Simulation summary

Formula & Symmetry & Case & Theory & Result \\
\hline
Pd3Au3Cu2 & Immm & (100) surface, 5.9 Å film & DFT (PBEsol) & surface energy 1.73 J/m² \\
La₃GaO & C2/m, monoclinic & neutral point defect Vac_{La} (15-fold site), 30-site supercell & BEEF-vdW & DOS near EF (about ±0.4 eV) 1.008 states/eV per atom \\
Mg₂YPd₄Sn & R3̄m, rhombohedral & neutral point defect Vac_{Mg}, 32-site supercell & DFT (r2SCAN) & mean outward displacement of first-shell atoms from the defect site -0.007 Å; maximum displacement of a host atom from its unrelaxed position 0.357 Å \\
fcc Fe & Fm3̄m, cubic & point defect Au_{Fe}, site fraction 1/27 & r2SCAN+rVV10 & DOS near EF (about ±0.4 eV) 0.862 states/eV per atom; spin polarisation near the Fermi level -68.05 %; net spin magnetisation per cell 73.98 μ_B; highest spin magnetic moment among all atomic sites 2.954 μ_B \\